Simulation summary

According to DFT-LDA, SrSnO2 (P4mm) has a calculated energy gap of 1.08 eV.

According to DFT-LDA, TaWS4 (P-3m1) (remark: doubtful) has a mean density of states in a window of roughly ±0.4 eV centred on EF of 0.321 states/eV per atom.

At the DFT-LDA level, TaNb2B2 (P4/mbm) (+4.5% biaxial strain in the (001) plane, other dimensions held) shows a mean density of states in a window of roughly ±0.2 eV centred on EF of 0.338 states/eV per atom.

At the DFT (PBE) level, Zn3Si2GeN6 (P31m) (+0.8% uniaxial strain along [11-20]) shows an average transverse strain of -0.196 %.